Computed values

a-In2O3:O_i, site where the 0 charge state forms a peroxide anion, one O coordinated to three In at 2.17, 2.46 and 2.46 Å, the other to two In at 2.12 and 2.22 Å | DFT-HSE06 (remark: a learned potential made the glass; not checked against measurements, and a related check on crystals missed; a single hole may be bound too weakly; one site in one model; may include the glass's own relaxation; includes a lasting rearrangement of the glass) | trap depth Ec − Et (0/-1) 0.43 eV | trap level Et − Ev (0/-1) 1.60 eV
LiNbO3-type lithium tantalate, Ru_Li | DD-RSH-CAM (remark: less sure for a partly filled d or f shell; a charge may not be stable) | trap depth Ec − Et (0/-1) 0.76 eV